Computed values

optB88-vdW//rev-vdW-DF2 run on the reaction cyclo[C(CHCH2)CHCHCHCH]* → cyclo[C(CHCH)CHCHCHCH]* + H* on Ru(0001) (remark: not checked against measurements) finished: energy change of the surface reaction, each species adsorbed on its own = -0.10 eV
r²SCAN+rVV10//rev-vdW-DF2 run on c-[CCCH2CHCHCHCH2CH]* + O* → c-[CCCH2CHCHCCH2CH]* + OH* on Rh(111) (remark: not checked against measurements; the slab's lower magnetic state isn't used) finished: energy change of the surface reaction, each species adsorbed on its own = 0.18 eV
optB88-vdW//r²SCAN+rVV10 run on W(110), with half a layer of O in threefold hollows (2×1), reaction Hf(NEtMe)4 → C12H31HfN4* + H* (by C-H scission, on the surface's metal atoms; Hf(NEtMe)4 = tetrakis(ethylmethylamido)hafnium), 1.13 nm² cell (remark: not checked against measurements) finished: energy of the adsorbed products relative to the separated reactants, with surface annealing = -2.82 eV
r²SCAN+rVV10//rev-vdW-DF2 run on reaction Al(CH3CH(CH2)CH3)(hfac)* → Al(hfac)* + CH3CH(CH2)CH3* on Al-terminated θ-CuAl2(001), hfac: hexafluoroacetylacetonate (remark: this method puts whole depositions too far uphill) finished: energy change of the surface reaction, each species adsorbed on its own = 0.98 eV
optB88-vdW//rev-vdW-DF2 run on dissociation step *CHOH → *CH + *OH on the (110) facet of Mo (remark: not checked against measurements) finished: energy change of the surface reaction, each species adsorbed on its own = -2.26 eV
HSE06-D3(BJ)//r²SCAN+rVV10 run on non-crystalline Si3N4 with 4.3 surface NH2 and 4.3 surface NH per square nanometer, reaction Mo(CO)6 → MoC6O6(NH2)* (in which the surface's Si-N bond parts, with what it took from the surface in brackets) at a full inhibitor layer of trichloro(propyl)silane (bound by Si(nPr)Cl3 + H* → SiC3H7Cl2* + HCl; 2.6 per nm²), less one molecule per cell,, slab cell with a surface area of 1.16 nm² (remark: not checked against measurements; its edge-sharing tetrahedra may be unusually reactive; one patch of a glass that a learned potential made; the slab has a lower form) finished: reaction energy with the products still adsorbed, referenced to the separated reactants = 0.24 eV
optB88-vdW//rev-vdW-DF2 run on SiClF* → SiF* + Cl* on Ru/Si-terminated RuSi(110) with the CsCl structure (remark: not checked against measurements) finished: energy change of the surface reaction, each species adsorbed on its own = 0.56 eV
RPBE//rev-vdW-DF2 run on CHNH* → CNH* + H* on Al/Ni-terminated NiAl(110) (remark: not checked against measurements) finished: energy change of the surface reaction, each species adsorbed on its own = 0.38 eV
rev-vdW-DF2 run on C2H5* → CH3* + CH2* reaction on aluminum-terminated γ-TiAl(110) (remark: not checked against measurements) finished: energy change of the surface reaction, each species adsorbed on its own = -0.17 eV
rev-vdW-DF2//r²SCAN+rVV10 run on amorphous Al2O3 with 7.2 OH per nm², reaction O-H* + WCl5 → O-WCl4* + HCl at a full inhibitor layer of acetylacetone (enol) (bound by Hacac + OH* → C5H7O2* + H2O; 3.6 per nm²), 1.11 nm² cell (remark: not checked against measurements; a surface atom is drawn up, over an unknown barrier; one patch of a glass that a learned potential made; the slab has a lower form) finished: reaction energy with the products still adsorbed, referenced to the separated reactants = -0.29 eV, reaction energy from the separated reactants to the separated products = -0.13 eV
r²SCAN+rVV10 run on methylated amorphous SiO2 (a model of SiOCH), with 2.8 Si-CH3 and 1.4 OH per nm², reaction O-H* + Ru(EtCp)(dmpd) → O-Ru(EtCp)* + Hdmpd (Ru(EtCp)(dmpd) = (2,4-dimethylpentadienyl)(ethylcyclopentadienyl)ruthenium) at a full inhibitor layer of bis(dimethylamino)dimethylsilane (bound by SiMe2(NMe2)2 + H* → SiC4H12N* + C2H7N; 0.7 per nm²), 1.45 nm² cell (remark: not checked against measurements; one patch of a glass that a learned potential made; the slab may have a lower form) finished: reaction energy with the products still adsorbed, referenced to the separated reactants = 0.20 eV, reaction energy from the separated reactants to the separated products = 1.87 eV
r²SCAN+rVV10//rev-vdW-DF2 run on the reaction AlBr* + H* → Al* + HBr* on Al-terminated Al3Ti(110) (remark: this method puts whole depositions too far uphill) finished: energy change of the surface reaction, each species adsorbed on its own = 1.79 eV
r²SCAN+rVV10//rev-vdW-DF2 run on reaction SiN(C(CH3)(NCH(CH3)2))(CH(CH3)2)* → iPr-amd* + Si* on Cu(111), iPr-amd: N,N'-diisopropylacetamidinate (remark: not checked against measurements) finished: energy change of the surface reaction, each species adsorbed on its own = 0.66 eV
optB88-vdW//rev-vdW-DF2 run on reaction Ti(CH3CH(CH3)O)(CH3C(CH3)O)* → Ti(CH3CH(CH3)O)* + CH3C(CH3)O* on Si/Ti-terminated C54-TiSi2(131) (axes a < b < c) (remark: this method puts whole depositions too far uphill) finished: energy change of the surface reaction, each species adsorbed on its own = 1.05 eV
r²SCAN+rVV10//rev-vdW-DF2 run on dissociation step *Ir(C2H5)Cl2 → *IrCl2 + *C2H5 on the (111) facet of Ir (remark: this method puts whole depositions too far uphill; a bond is so stretched that an adsorbate may be little more than its pieces) finished: energy change of the surface reaction, each species adsorbed on its own = -0.14 eV
r²SCAN+rVV10//rev-vdW-DF2 run on Mo–Br bond cleavage in adsorbed MoBr, leaving Mo* and Br*, on Mo3Si(110) with Si termination (remark: this method puts whole depositions too far uphill) finished: energy change of the surface reaction, each species adsorbed on its own = 0.94 eV
r²SCAN+rVV10//rev-vdW-DF2 run on decomposition of adsorbed CCCC to adsorbed CCC and adsorbed atomic carbon on Si-terminated NbSi2(10-12) (remark: not checked against measurements; the surface itself rearranges) finished: energy change of the surface reaction, each species adsorbed on its own = 0.53 eV
rev-vdW-DF2 run on surface decomposition of CH3CH2CH2C* to CH3CH2CHC* + H* on the Si termination of tetragonal-phase WSi2(112) (remark: not checked against measurements) finished: energy change of the surface reaction, each species adsorbed on its own = 0.12 eV
r²SCAN+rVV10 run on amorphous phase of Hf2Si2O5N2, reaction Hf-O + H2O → Hf-OH + H-O of one molecule with one Hf-O bond, local geometry of one bond selected for a low transition state: length 2.21 Å, Hf–O–Hf angles involving it 99° and 137°, 6 O nearest neighbours at the attacked Hf, 3 Hf at the leaving O (remark: this method missed its lab check on reaction energies; a learned potential made the glass; other bonds change too; the search is unsure in glasses with a metal; the attacked bond doesn't fully break) finished: net reaction energy E_rxn (reference: molecule in vacuum and empty glass matrix, negative values favorable) = -1.89 eV
HSE06-D3(BJ)//r²SCAN+rVV10 run on H-covered Si(001)-2×1, reaction SiHSiH3(g) + H* → SiH2(SiH3)* (insertion in a surface bond) at a surface Si atom, lateral cell area of 2.36 nm² (remark: not checked against measurements; a structure isn't fully relaxed) finished: E(product) − E(separated reactants) = -3.15 eV
r²SCAN+rVV10//rev-vdW-DF2 run on cleavage of chlorine from surface-bound MoO2Cl, with MoO2 and Cl both staying adsorbed, on Mo5Si3(110) terminated by silicon (remark: this method puts whole depositions too far uphill) finished: energy change of the surface reaction, each species adsorbed on its own = 0.04 eV
optB88-vdW//rev-vdW-DF2 run on the reaction SiF* + H* → HF* + Si* on Si-terminated hexagonal MoSi2(10-11) (remark: not checked against measurements) finished: energy change of the surface reaction, each species adsorbed on its own = 1.56 eV
rev-vdW-DF2 run on C2H5* → C2H4* + H* on Co/Si-terminated CoSi(100) (remark: not checked against measurements) finished: energy change of the surface reaction, each species adsorbed on its own = 0.06 eV
RPBE//rev-vdW-DF2 run on the reaction Sc(MeCp)3* → Sc(MeCp)2* + (MeCp)* on Al/Sc-terminated Al3Sc(111) (remark: this method puts whole depositions too far uphill) finished: energy change of the surface reaction, each species adsorbed on its own = -0.15 eV